Computed values

We ran r2SCAN+rVV10 on the reaction Al-O + HCl → Al-Cl + H-O of one molecule with one Al-O bond in Al$_{3}$O$_{3}$N glass (at one 1.81 Å bond picked for a low transition state, with the attacked Al bonded to 4 O and 1 N, and the leaving O to 3 Al at angles of 102° and 130° to the bond, in the product) (remark: a learned potential made the glass; other bonds change too; the molecule falls apart with no barrier; the attacked bond doesn't fully break) and found that its distance of the departing oxygen atom from the attacked aluminum atom is 2.00 Å, its Al(attacked)–Cl(molecule) distance is 2.65 Å, its distance between the Cl of the molecule and the transferred H is 2.35 Å and its O(leaving)–H(transferred) distance is 0.98 Å.

We ran r2SCAN+rVV10 on the reaction Al-O + H2 → Al-H + H-O of one molecule with one Al-O bond in Zr$_{2}$Al$_{2}$O$_{7}$ glass (at one 1.86 Å bond picked for a low transition state, with the attacked Al bonded to 5 O, and the leaving O to 2 Al and 2 Zr at angles of 90°, 132° and 140° to the bond, with the molecule beside it, before it reacts) (remark: a learned potential made the glass) and found that its distance of the departing oxygen atom from the attacked aluminum atom is 1.91 Å, its distance of the molecule's attacking hydrogen atom from the attacked aluminum atom is 1.97 Å, its attacking hydrogen–transferred hydrogen separation is 0.77 Å and its O(leaving)–H(transferred) distance is 2.27 Å.